DFT results

Crystal, Space group, Theory, Remark, Energy relative to the R3m structure [meV/atom]
MgS₂Zn, No. 26, LAK, doubtful: it includes the strain energy of another functional's geometry, -3.37
NaCl-type InSe, -, r2SCAN+D3(BJ), doubtful, 100.9
GeC, P42/mnm, PBEsol, -, 102.2
Mg₂STe, No. 156, r2SCAN, -, -6.92
CdTe₂Zn, No. 115, MACE-MPA-0 (machine-learned potential), -, -7.36
cubic HfO₃Sn, -, RPA@r2SCAN, -, 155.7
r-BS, R-3m, mBEEF, doubtful: it includes the strain energy of another functional's geometry, -5.11
wurtzite MgTe, -, PET-MAD-S 1.6+D3(BJ) (machine-learned potential), -, 0.54
SeTe₂, No. 63, rev-vdW-DF2, doubtful, 47.96
chalcopyrite AlGaP₂, -, PET-OMat-S (machine-learned potential), -, 0.23
CGaTa₂, No. 166, HSE06, doubtful: it includes the strain energy of another functional's geometry, 109.0
CuAu-I AlAs₂Ga, -, GFN1-xTB (tight binding), -, -4.32